First-principles data

Task: estimate the optB86b-vdW result for Zr2ZnC [P63/mmc].
Answer: formation enthalpy -0.58 eV atom⁻¹

Task: estimate the LDA result for ordered Cs0.5Rb0.5S [Imm2].
Answer: formation enthalpy -1.06 eV atom⁻¹

Q: What does PBEsol give for PbSc2HfO6 [R3]?
A: The formation enthalpy is -3.04 eV atom⁻¹.

Q: What does HSE06 give for Mg2HgO3 [R-3m]?
A: The formation enthalpy is -1.92 eV atom⁻¹.

Q: What does PET-OMat-S+D3(BJ) (machine-learned potential) give for Na3Ag3As2 [R-3m]?
A: The formation enthalpy is -0.24 eV atom⁻¹.

Task: estimate the HSE06 result for Au2InPdSb2 [R3m].
Answer: formation enthalpy -0.12 eV atom⁻¹

Task: estimate the rev-vdW-DF2 result for Mo6As5P [P-62m].
Answer: formation enthalpy -0.29 eV atom⁻¹

Task: estimate the r2SCAN+D3(BJ) result for Sr2Na2AsPO8 [Amm2] (remark: doubtful: it includes the strain energy of another functional's geometry).
Answer: formation enthalpy -2.57 eV atom⁻¹

Task: estimate the HSE06 result for PtAg3 [Pm-3m].
Answer: formation enthalpy -0.02 eV atom⁻¹

Task: estimate the PBEsol result for K2TaBiO6 [Fm-3m].
Answer: formation enthalpy -1.93 eV atom⁻¹

Q: What does LDA give for Y2S2Se [Immm]?
A: The formation enthalpy is -2.15 eV atom⁻¹.

Task: estimate the HSE06 result for MgLa2Hg3 [P4/mmm] (remark: doubtful: it relaxed to a cell whose proportions differ from the given one's by over 8%).
Answer: formation enthalpy -0.49 eV atom⁻¹

Task: estimate the HSE06 result for WCu4Al [Cmmm] (remark: doubtful: it includes the strain energy of another functional's geometry).
Answer: formation enthalpy 0.17 eV atom⁻¹

Task: estimate the r²SCAN result for MgCdZn3O5 [R3m].
Answer: formation enthalpy -1.75 eV atom⁻¹

Task: estimate the mBEEF result for K2YBiS4 [P2/m].
Answer: formation enthalpy -1.53 eV atom⁻¹

Q: What does SCAN give for Ba2Ag2S2Se [C2/m] (remark: doubtful: it includes the strain energy of another functional's geometry)?
A: The formation enthalpy is -1.39 eV atom⁻¹.

Task: estimate the PBEsol result for Mg2TaO3 [C2/m] (remark: doubtful: it relaxed to a cell whose proportions differ from the given one's by over 8%).
Answer: formation enthalpy -2.06 eV atom⁻¹

Q: What does LDA give for MoVS4 [P2/m] (remark: doubtful: it includes the strain energy of another functional's geometry)?
A: The formation enthalpy is -0.90 eV atom⁻¹.

Q: What does HSE06 give for YRhPdZn [F-43m]?
A: The formation enthalpy is -0.85 eV atom⁻¹.

Q: What does RPA@r2SCAN give for HfPtS3Se [Cm]?
A: The formation enthalpy is -1.14 eV atom⁻¹.

Task: estimate the r²SCAN result for Sc2SbSe [P4/mmm].
Answer: formation enthalpy -1.46 eV atom⁻¹

Q: What does MACE-MPA-0 (machine-learned potential) give for potassium tellurite (K2TeO3) [P321]?
A: The formation enthalpy is -1.66 eV atom⁻¹.

Task: estimate the optPBE-vdW result for RuCu3 [I4/mmm].
Answer: formation enthalpy 0.29 eV atom⁻¹

Task: estimate the r²SCAN result for MgAgI3 [R-3].
Answer: formation enthalpy -0.98 eV atom⁻¹